- amorphous multicomponent oxide with In, Ga and Zn cations in a mole ratio of 2:2:1, O atom (bonded to 1 In, 1 Ga and 1 Zn; 3.82 Å from the defect) at interstitial H (charge -1; as H on metal; nearest metals Ga at 1.6 Å, In at 2.5 Å, Zn at 3.3 Å, Zn at 3.3 Å and In at 3.3 Å): r²SCAN (remark: not checked against measurements; a learned potential made the glass; usually not the lowest form at this charge; without the cell's charged background, about 0.2 eV higher per unit of positive charge; with the core hole its sign may differ) initial-state O 1s core-level binding energy shift relative to the O average in the defect-free film -0.21 eV, initial-state O 1s core-level binding energy shift relative to the same atom in the defect-free structure 0.00 eV